Calculated properties

We ran DFT (PBEsol) on the band of the Si-O stretch of O bonded to Hf and Si (one mode per cell) at the reacting site after the step O-H* + Hf(MeCp)2Me(OMe) → O-Hf(MeCp)2Me* + MeOH on hydroxylated (101) face of α-cristobalite SiO2 with 4.9 OH nm⁻² present as single silanols (1.6 nm² cell) (remark: not checked against measurements; the product may have lower forms; rough, from few k-points) and found that its infrared intensity (per cell, summed over both in-plane directions) is 38 km/mol.